Calculated properties

Q: What does r²SCAN+rVV10 give for initially bare Ru(0001), after adsorbing 7.9 F per nm² (0.76 nm² cell) (remark: from a provisional projection)?
A: The ⟨ICOHP⟩ of the F–Ru bonds of an fcc-site F adatom bonded to 3 Ru is -1.44 eV and the F–Ru bond order ⟨ICOBI⟩ for added F with 3-fold Ru coordination in an fcc hollow is 0.17.